cubic thallium monotelluride in Fm-3m by r²SCAN → ρ_calc 8.46 g/cm^3, formation energy ΔE_cp relative to the most competing phases 62 meV atom⁻¹, cohesive energy (E_coh) 2.40 eV/atom, DOS(E_F) 0.53 per eV per atom [expt.: TlTe (tetragonal, I4/mcm): density 8.42 g/cm³]
tetragonal magnesium bismuth antimonide (Mg5Bi2Sb8) in I4_122 by r2SCAN+rVV10 → mean atomic volume 31.1 A^3/atom
Cs4BaSr3Sb3AsO12 in P3 by Boltzmann equation in r2SCAN → fraction of the phonon thermal conductivity carried by interband tunneling at 300 K (r2SCAN BTE) 19.03 %, κ_ph anisotropy ratio (max/min, 300 K, r2SCAN-BTE) 2.69, lowest principal lattice thermal conductivity at 300 K from the phonon Boltzmann equation with r2SCAN force constants 0.50 W m⁻¹ K⁻¹, mean relative phonon linewidth at 300 K (BTE, r2SCAN) 3.90 %, avg. lattice thermal conductivity (LTC) at 300 K with the r2SCAN meta-GGA 1.07 W m⁻¹ K⁻¹
orthorhombic RuZnSn intermetallic in Fdd2 by r²SCAN → net magnetization 0.00 μB per atom